Calculated properties

crystal; space group; theory; result
CaMg2Cu9; P63/mmc; DFT-r2SCAN; maximum ρλ over the transport axes 15.9 ×10⁻¹⁶ Ω m²
MgZr3Co4; No. 166; DFT-r2SCAN; "maximum ρλ over the transport axes 17.4 ×10⁻¹⁶ Ω m²; spin polarisation of the current 52 %"
Y8GaAs3Se4; R-3m; DFT-r2SCAN; maximum ρλ over the transport axes 29.3 ×10⁻¹⁶ Ω m²
Cr3S4-type FeTi2S4; C2/m; DFT-r2SCAN; "maximum ρλ over the transport axes 53.8 ×10⁻¹⁶ Ω m²; spin polarisation of the current -41 %"
ordered Zr2Te2.5Se0.5; No. 12; r2SCAN+rVV10; maximum ρλ over the transport axes 174 ×10⁻¹⁶ Ω m²
HfNi2Pt; No. 63; DFT-r2SCAN; maximum ρλ over the transport axes 67.1 ×10⁻¹⁶ Ω m²
Ag15ZnIn4; No. 123; DFT-r2SCAN; maximum ρλ over the transport axes 12.0 ×10⁻¹⁶ Ω m²
Bi3ScO7; No. 20; DFT-r2SCAN; maximum ρλ over the transport axes 778 ×10⁻¹⁶ Ω m²
HfTi3N2; P-3m1; DFT-r2SCAN; maximum ρλ over the transport axes 16.7 ×10⁻¹⁶ Ω m²
NiPd3Ga; No. 12; DFT-r2SCAN; "maximum ρλ over the transport axes 14.6 ×10⁻¹⁶ Ω m²; spin polarisation of the current 44 %"
Sc2MgGaC; No. 123; DFT-r2SCAN; maximum ρλ over the transport axes 14.6 ×10⁻¹⁶ Ω m²
Nb3FeN; No. 63; DFT-r2SCAN; maximum ρλ over the transport axes 26.0 ×10⁻¹⁶ Ω m²